With rev-vdW-DF2//r²SCAN+rVV10, we obtain for the reaction Cl(g) → Cl(surface) on ZrN (100) surface, bare before adsorption, with 1.2 × 10¹⁴ Cl atoms/cm² adsorbed (0.84 nm^2 surface supercell) (remark: not checked against measurements) an average reaction energy from zero to this coverage of -4.57 eV.

With TASK on r²SCAN+rVV10 geometries, we obtain for 2H-phase WSe2 (P63/mmc) with 2.08% P-for-Se substitution (dopant concentration 6.7×10²⁰ cm⁻³) (layered crystal in bulk form, neutral dopant superlattice, r2SCAN+rVV10 cell parameters of the undoped host, SOC excluded) (remark: the same calculation in HSE06 missed its lab check) a rigid-band optical mass of the undoped host at the same hole density of 0.816 m₀ and an unscreened plasmon energy of the undoped host at matched hole density in the rigid-band approximation (RBA) of 1.07 eV.

Calculations on gaseous In(CF3)3 (name: tris(trifluoromethyl)indium) with G0W0@ωB97X-D3(BJ)//ωB97X-D3(BJ) (remark: not checked against measurements) yield a binding energy of occupied level 8 counted down from the HOMO, degenerate levels counted once of 20.2 eV, a binding energy of occupied level 9 counted down from the HOMO, degenerate levels counted once of 23.4 eV, a binding energy of occupied level 10 counted down from the HOMO, degenerate levels counted once of 26.6 eV, a binding energy of occupied level 11 counted down from the HOMO, degenerate levels counted once of 38.2 eV and a binding energy of occupied level 12 counted down from the HOMO, degenerate levels counted once of 40.8 eV.

Calculations on O vacancy close to the GaN(0001)/Al2SiO5 interface (4.0 Å into the amorphous Al2SiO5 from interface 1, the Ga face, (0001), of GaN against Al2SiO5, at a site bonded to 2 Al + 1 Si, Fermi level at the VBM of GaN, against O2 molecules) with HISS (remark: one site in one model; a nearby site is lower; a lower state of another sort isn't counted; includes a wider rearrangement of the stack; a lower structure may be missing; not checked against measurements) yield a formation energy for a defect charge of +2 of -0.07 eV.

Calculations on the product complex of the gas-phase ligand exchange Ti(N(CH3)2)2Cl2 + AlCl3 → Ti(N(CH3)2)Cl3 + Al(N(CH3)2)Cl2 (multiplicity: singlet) with r²SCAN-D4//ωB97X-D3(BJ) (remark: not checked against measurements) yield a H(298 K) − ΣH(free reactants, 298 K) of -145.8 kJ/mol.

Calculations on Sc on Al's site next to interstitial H in wurtzite AlN [P63mc] (charge -1, atom: N with 3 Al at 1.83 to 1.88 Å and 1 Sc at 2.07 Å, 2.1 Å from the defect) with DFT-r2SCAN yield a ground-state partial charge on nitrogen from Bader analysis of -2.25 e and a change in N Bader charge relative to the perfect crystal of 0.15 e.

Calculations on an O atom (bonded to 2 Si at 1.61 to 1.66 Å with an angle of 138°; 2.4 Å from the defect's centre; 3.7 Å into the amorphous SiO2 from the electrode's outer plane) at an O vacancy (1.9 Å into the amorphous SiO2 from the electrode's outer plane) in a stack of a-SiO2 between two TiN(001) contacts (1.7 extra O/nm²) with r²SCAN ΔSCF (remark: atoms' shifts narrowly missed their lab check; one small model of the interface; the oxide's binding energies are probably too high) yield an O 1s core-electron binding energy (CEBE) from the Fermi level, with one-line calibration to experiment of 531.75 eV.

Calculations on a Hf atom (bonded to 4 N) of intact adsorbed Hf(NEtMe)4 on bare Mo(110) slab (θ = 0.65 nm⁻²) with r²SCAN on r²SCAN+rVV10 geometries yield a Bader effective charge of hafnium in the ground state of 2.14 e, a final-state partial charge on Hf from Bader analysis, including the charge of the core hole of 1.83 e and a Bader electron gain ΔN of the adsorbate in response to core ionization (overestimates the transferred charge) of 1.08.

Calculations on Mn at an interstitial site in molybdenum hemicarbide (Mo2C) [Pbcn] with RPBE on r²SCAN geometries (remark: not checked against measurements) yield a solution energy of Mn relative to bulk Mn of 3.82 eV.

Calculations on the band of the skeletal bend at Mo bonded to Cl and three O (one mode per cell) at the reacting site after the step O-H* + MoO2Cl2 → O-MoO2Cl* + HCl on Si0.5Ge0.5(100) with OH bonded to each dimer's Si and H bonded to its Ge, alternating from side to side along the dimer row (supercell cross-section 1.2 nm²) with r²SCAN+rVV10 (remark: one random arrangement of the alloy; the product may have lower forms) yield a ν̃_harm of 335 cm^-1 and a harmonic wavenumber after deuteration (H → D) of 342 cm^-1.

With r²SCAN+rVV10, we obtain for the reaction Sc(CH3COO)3* → Sc vacancy + Sc(CH3COO)3(g) at a top Sc atom (originally bonded to 5 F) on five-coordinate site of ScF3(100) (1.62 nm^2 surface supercell) (remark: not checked against measurements; a state may be metastable; includes a rearrangement of the surface; the vacancy's form may be peculiar to r2SCAN+rVV10) an E_des of the etch product of 5.74 eV.

With DFT-r2SCAN, we obtain for F trapped at a vacancy of C in VC [Fm-3m] (F next to 6 V and 12 C, including the vacancy's formation, F taken from F2 gas, removed C referred to the pure element) (remark: not checked against measurements; run without spin, though r2SCAN would give the crystal moments) a heat of solution without zero-point correction of -3.36 eV and a ZPE-corrected solution energy of -3.35 eV.

With DFT-HSE06, we obtain for interstitial O near the interface of amorphous Al2O3 on amorphous InGaZn4O7 (4.4 Å into the amorphous Al2O3 from interface 1, bonded to 3 Al at charge +2, bonded to 4 Al at charge -2, Fermi level at the VBM of amorphous InGaZn4O7, against O2 molecules) (remark: one site in one model; includes a wider rearrangement of the stack; the defect moves or rebonds away from this site; not converged with the cell's size; its depth differs with its charge; not checked against measurements) a formation energy for a defect charge of +2 of -0.33 eV.

With r²SCAN on r²SCAN+rVV10 geometries, we obtain for an O atom (in C4FeO4; bonded to C; one of 4 alike) of the adsorbed product of the step Fe(CO)5 → Fe(CO)4* + CO on β-Si3N4(0001) with 6.0 NH2 and 6.0 NH per nm² (coverage 0.67 per nm²) (remark: the product may have lower forms) a Bader effective charge of oxygen in the ground state of -1.19 e and an initial-state O 1s CLS range over like atoms (max − min) of 0.19 eV.

Calculations on the complex formed by a Sc substitutional on Si and a vacant C site in 4H-carborundum (4H polytype, charge -2, spin 1/2, on the hexagonal site of C and the quasi-cubic site of Si, about Cs symmetry, nucleus: Si with 3 C at 1.91 to 1.92 Å, 2.67 Å from the atom with the most spin) with DD-PBE0 on HSE06 geometries yield an atomic spin population (Voronoi partitioning) of 0.022 electrons.

Calculations on the gas-phase silylation MoO2(acac)2 + SiH2Cl2 → MoO2(SiHCl2)(acac) + Hacac (Hacac: acetylacetone (enol), acac: acetylacetonate) with ωB97M-V//ωB97X-D3(BJ) yield an Eckart tunneling correction factor for the highest transition state at 100 °C of 1, an Eckart tunneling correction factor for the highest transition state at 200 °C of 1, an Eckart tunneling correction factor for the highest transition state at 300 °C of 1 and an Eckart tunneling correction factor for the highest transition state at 400 °C of 1.